Calculated properties

crystal, symmetry, case, theory, remark, result, observed
monoclinic AsB6N5, Cm, -, PBE+D3, -, volume 11.8 Å³/atom, -
orthorhombic BGaO2S, Ima2, +2.4% shear strain between [010] and [001], GGA-PBEsol, -, energy relative to the unstrained cell 0.395 meV/atom; shear stress 0.374 GPa, -
CuFe11O17, Cm, -, PBE+U, -, lattice constant a 10.44 Å; lattice constant b 6.014 Å; lattice constant c 12.66 Å; β of the conventional cell 106.1 °, -
tetragonal CuGaSe2, P4/mmm, -, GGA-PBE, -, density of states within about 0.2 eV of the Fermi level 0.392 states/eV per atom; mean Fermi velocity 7.676 10⁵ m/s, -
trigonal ReS6Se2W3, P3m1, -, GGA-PBE, doubtful: it includes the strain energy of another functional's geometry, formation energy -0.62 eV/atom, -
rhombohedral ordered Na0.5Li0.5Ta0.5Nb0.5O3, R3, -, GGA-PBE, -, hole mass (harmonic mean over directions) 2.916 m_e, -
monoclinic Br8CdLi3Na3, C2/m, +1.5% biaxial strain in the (100) plane, GGA-PBEsol, -, "energy relative to the unstrained cell 1.376 meV/atom; mean in-plane stress, positive in tension 0.582 GPa", -
monoclinic ordered In0.4Ga0.2Al0.4P, Cm, -, GGA-PBEsol, -, hole mass (harmonic mean over directions) 0.246 m_e, -
tetragonal BaO2, -, -, r2SCAN+rVV10, -, shear modulus (Hill average) 41.60 GPa; Young's modulus (Hill average) 106.7 GPa; elastic constant C11 142.8 GPa; elastic constant C12 76.64 GPa; elastic constant C13 35.12 GPa, -
CrMnTe2, Pmma, started as Pmma, MACE-MPA-0 (machine-learned potential), doubtful: it relaxed to a cell whose proportions differ from the given one's by over 8%, shear modulus (Hill average) 21.82 GPa; Young's modulus (Hill average) 56.84 GPa; Poisson's ratio (Hill average) 0.302; longitudinal speed of sound in a polycrystal 3.478 km/s; transverse speed of sound in a polycrystal 1.851 km/s; elastic Debye temperature 214.7 K, -
MoSTe, -, freestanding sheet, HSE06@PBE, doubtful, ionization energy 4.58 eV, -
L12 NiPt3, Pm-3m, -, EAM (force field), -, volume 13.9 Å³/atom, -
tetragonal AlNaSi, P4/nmm, -, SevenNet-l3i5 (machine-learned potential), -, formation energy -0.12 eV/atom, -
tetragonal ordered HgS0.5Te0.5, P-4m2, -1% biaxial strain in the (001) plane, GGA-PBE, -, "energy relative to the unstrained cell 0.787 meV/atom; mean in-plane stress, positive in tension -0.399 GPa", -
orthorhombic Al3B3N4P2, Amm2, -, PBE+D3(BJ), -, formation energy -0.30 eV/atom, -
cubic ZrO2, Fm-3m, -, HSE06@PBE, -, calculated band gap 5.47 eV, "band gap = 5.8 eV (cubic fluorite, indirect)"